Simulation summary

At the r2SCAN+rVV10 level, SrMgSe2 (R-3m) shows a bulk modulus of 56 GPa.